First-principles data

LAK ΔSCF on r2SCAN geometries predicts that a Ga atom (neighbours O at 1.83, 1.87 and 1.90 Å; H at 1.55 Å; nearest metal Ga at 3.16 Å; 1.55 Å from the defect) at an O vacancy holding two H (charge 0; as two H on metals; the missing O was bonded to 1 In, 2 Ga and 1 Zn; nearest metals Ga at 1.8 Å, Ga at 2.1 Å, In at 2.1 Å, Zn at 2.6 Å and Zn at 3.6 Å) in amorphous phase of In-Ga-Zn-O with 1:2:1 cation stoichiometry (remark: not checked against measurements; a learned potential made the glass) has a ΔBE(Ga 2p) relative to the Ga mean in the defect-free film of -0.39 eV.
DFT-r2SCAN predicts that a Ga atom (bonded to 4 O; 2.56 Å from the defect) at an O vacancy holding one H (charge +1; as H on metal; the missing O was bonded to 2 In and 2 Ga; nearest metals Ga at 1.9 Å, In at 2.2 Å, Ga at 2.6 Å, In at 2.8 Å and In at 3.5 Å) in amorphous InGaZnO4 (cooled at 270 K/ps) (remark: such values missed their lab check; a learned potential made the glass) has a ⁷¹Ga quadrupolar coupling constant C_Q of 31.3 MHz and an asymmetry η_Q of the quadrupole coupling tensor of 0.36.